First-principles data

1. TiTa3W2N6 (P3m1), P substituting for N (site 4 of 6), 5.56% P: DFT-HSE06 net spin moment of the cell 1.908 μB, largest spin moment on one atom 0.427 μB
2. BaNbRhO6 (P312), (11-20) surface, 7.9 Å film: DFT (LDA) electron affinity 5.69 eV
3. niobium telluride (Nb₅Te) (Cmmm, #65), (010) facet, d_slab = 6.9 Å: DFT-HSE06 work function 4.83 eV
4. TiWCN (P3), neutral Ti vacancy (site 1 of 3), 36-atom cell: DFT-r2SCAN density of states within about 0.4 eV of the Fermi level 0.336 states/eV per atom
5. Sr-Pd compound Sr₃Pd (Cmcm, #63), neutral Pd vacancy defect (VPd), calculated in a cell of 24 atoms: DFT-r2SCAN mean outward shift of the defect site's first shell of neighbours 0.075 Å, largest shift of a host atom 0.092 Å
6. W₃S₄Te₂ (Cm, #8), Se atom occupying a Te lattice site (SeTe) (site 1 of 2), 1-in-6 replacement: rVV10 substitution energy -0.87 eV
7. Bi₂O₂Te (I4/mmm, #139), In atom occupying a Bi lattice site (InBi), 1-in-10 replacement: DFT-r2SCAN substitution energy -0.29 eV
8. Y-Ag-Zn-Al compound Y₂AgZn₄Al₃ (C222, #21), Cd atom occupying a Zn lattice site (CdZn) (site 2 of 3), 1-in-12 replacement: DFT-HSE06 (remark: doubtful) density of states within about 0.4 eV of the Fermi level 0.310 states/eV per atom
9. yttrium nickel germanide (YNi₂Ge) (P6₃/mmc, #194): DFT-HSE06 theoretical band gap 0.00 eV
10. RbK₂SbBr₆ (R3, #146), Te atom occupying a Br lattice site (TeBr) (site 2 of 2), 1-in-18 replacement: mTASK net spin moment of the cell 1 μB, largest spin moment on one atom 0.508 μB
11. strontium palladium copper germanide (SrPdCuGe₂) (I4̄m2, #119): PET-OMAD-S (machine-learned potential) lowest optical phonon at the zone centre (negative if imaginary) 53.77 cm⁻¹
12. Ni-Ag-Cu-Al compound NiAgCu₂Al₆ (Cm, #8): HSE03 density of states within about 0.4 eV of the Fermi level 0.214 states/eV per atom
13. potassium gallium selenide (KGaSe₂) (C2/c, #15), (001) facet, d_slab = 21.4 Å: DFT-HSE06 mean distance to the nearest neighbour 2.627 Å, distance between the film's outermost nuclei 20.16 Å, shortest distance between two atoms 2.244 Å
14. lanthanum nickel copper silicide (LaNiCuSi₂) (P4/nmm, #129), (100) facet, d_slab = 8.2 Å: r²SCAN+rVV10 work function 3.92 eV
15. ordered Mn₂Ga₀.₅Al₀.₅ (Cmmm, #65): DFT-PBEsol elastic Debye temperature 591.2 K
16. niobium selenide (NbSe₄) (P4/mcc, #124), (100) facet, d_slab = 11.8 Å: DFT-PBEsol work function 5.25 eV